DFT results

We ran ωB97M-V//ωB97X-D3(BJ) on gaseous GaEt2Cl (name: chlorodiethylgallium) and found that its vertical ionisation energy (VIE) is 9.45 eV. When an isolated Ti atom adsorbed on the clean α-Al<sub>2</sub>O<sub>3</sub>(0001) surface (before reaction with the surface) is calculated with PBEsol (remark: the same calculation in r2SCAN+rVV10 missed its lab check), the energy released on adsorbing a free atom from vacuum (positive if exothermic) is 3.62 eV. When the Cl<sub>C</sub> defect in 4H-SiC (4H phase, q = -1, C lattice site with 4 C–Si distances of 1.88–1.90 Å) is calculated with r²SCAN, the average partial charge from Bader analysis of 2 silicon atoms 2.2 Å away from the defect center is 2.72 e, the net Bader charge of one silicon atom located 2.6 Å from the center of the defect, for the lower-valued of 2 kinds of site there is 1.87 e, the Si QTAIM charge (single atom, 2.6 Å from the defect centre, higher-valued of 2 site types there) is 1.94 e, the average Bader charge of 7 C atoms 3.1 Å from the defect center (lower-valued of 2 types at that distance) is -2.79 e, the mean Bader charge on the 5 C atoms in the higher-valued of 2 groups at 3.1 Å from the defect centre is -2.74 e and the average partial charge from Bader analysis of 3 carbon atoms 5.4 Å away from the defect center is -2.75 e. We ran r²SCAN+rVV10 on 2-atom In cluster on the W(110) surface (lowest-energy isomer identified, without surface reaction) (remark: this method missed its lab check) and found that its energy gain per atom on clustering of isolated adatoms (positive if clustering is favorable) is 0.10 eV, its energy required to detach a single atom from the cluster onto the bare surface as an isolated adatom is 0.21 eV and its E<sub>b</sub>/n relative to isolated gas-phase atoms (positive = bound) is 3.45 eV.